First-principles data

When hole transport in CdAl₄As₄Se (R3m, No. 160) is calculated with HSE06 + SOC, the highest power factor over relaxation time (with a coefficient of at least 100 microvolt per K, 600 K) is 22 ×10¹⁰ W/(m K² s).
When KAu₂O₄ (I4₁/a, No. 88) is calculated with r2SCAN, the quadrupole coupling size (Au) is 214 MHz and the highest NQR line (Au) is 109 MHz.